According to MACE-MPA-0 (machine-learned potential), Cd₂HfO₄ (space group #65) has an energy of formation of -2.17 eV/atom.